Simulation summary

cubic perovskite F3NiTl (Pm-3m) was studied in r2SCAN (remark: not the ground state), where its B0 equals 91 GPa.
C5H9NSe3S (P1) was studied in MACE-MPA-0+D3(BJ) (machine-learned potential), where its B0 equals 10 GPa.
Sn5Ti3 (Pmmm) was studied in PET-OMat-S (machine-learned potential), where its B0 equals 82 GPa.
As2B2GaSb (Imm2) was studied in PET-OMat-S (machine-learned potential), where its B0 equals 85 GPa.
Al2InZr (P4/mmm) was studied in PBEsol, where its B0 equals 99 GPa.
Within PET-MAD-S 1.6 (machine-learned potential), ordered Al0.8Ga0.2P (I-4) is found to have a B0 of 80 GPa.
Ba4Au2AsP (P2/m) was studied in r2SCAN, where its B0 equals 27 GPa.
Within PBEsol, MgCd (P4/mmm) is found to have a B0 of 50 GPa.
Ag5Ni4 (I4/mmm) was studied in MACE-MPA-0 (machine-learned potential), where its B0 equals 112 GPa.
Within PET-OMAD-S (machine-learned potential), SeSn3Te5Zn3 (P2/m) is found to have a B0 of 51 GPa.
Within PET-OMAD-S (machine-learned potential), CuGaClBr3 (P1) is found to have a B0 of 8 GPa.
Within PBEsol, ordered EuS0.5Te0.5 (Pmc21) is found to have a B0 of 40 GPa.
TiZnGa2 (P4/mmm) was studied in HSE03, where its B0 equals 112 GPa.
Within MACE-MPA-0 (machine-learned potential), AgCu2Fe (I-4m2) is found to have a B0 of 131 GPa.
Ni7Pd (P-6m2) was studied in EAM (force field), where its B0 equals 159 GPa.
Within GFN1-xTB (tight binding), C4HfSi3 (Amm2) is found to have a B0 of 167 GPa.
As4BIn3 (Cm) was studied in SevenNet-l3i5+D3(BJ) (machine-learned potential), where its B0 equals 40 GPa.
Within PET-OMat-S (machine-learned potential), lanthanum hexaboride (Pm-3m) (on the lattice of CaB6) is found to have a B0 of 173 GPa. Measurements on unstrained LaB6 (Pm-3m) find a bulk modulus of 170 GPa (200 K, from elastic constants).
Within MEAM (force field), CoPt7 (I4/mmm) (remark: not the ground state) is found to have a B0 of 269 GPa.
V4Fe2NiPtSn4 (I-4) was studied in HSE06, where its B0 equals 168 GPa.
Within PET-OMat-S (machine-learned potential), Au3Ni4 (C2/m) is found to have a B0 of 168 GPa.
Within rev-vdW-DF2, BrRhTe (P3m1) is found to have a B0 of 33 GPa.
Ca2SnTe3 (P-3m1) was studied in r2SCAN, where its B0 equals 41 GPa.
BCePRu2 (Cmcm) was studied in PBEsol, where its B0 equals 199 GPa.
AgIn5La (P4/mmm) was studied in r2SCAN, where its B0 equals 56 GPa.
Fe2InY2 (Cmmm) was studied in SevenNet-l3i5 (machine-learned potential), where its B0 equals 72 GPa.
CoHf3Sb2Sc3 (P-62m) was studied in PET-OMat-S (machine-learned potential), where its B0 equals 92 GPa.
Within PBEsol, HgIr7 (Fm-3m) (on the lattice of Ir7In) is found to have a B0 of 350 GPa.
CoInMgZr (F-43m) (on the lattice of MgZrIrIn) was studied in SevenNet-0 (machine-learned potential), where its B0 equals 90 GPa.
Within optB88-vdW, 2H-LiSe2Ta (P63/mmc) is found to have a B0 of 73 GPa.
AsBi2S6SbSe2 (P1) was studied in PET-MAD-S 1.6 (machine-learned potential), where its B0 equals 15 GPa.
BiIrO8Tl2 (Cmmm) was studied in SevenNet-l3i5 (machine-learned potential), where its B0 equals 94 GPa.